Simulation summary

Crystal & Space group & Functional & Remark & Formation energy [eV per atom] \\
\hline
HfNbW2Si2 & Amm2 & GGA-PBEsol & - & -0.18 \\
trigonal Lu3As2Se & P-3m1 & MS-B86bl & doubtful: the cell isn't fully relaxed & -1.55 \\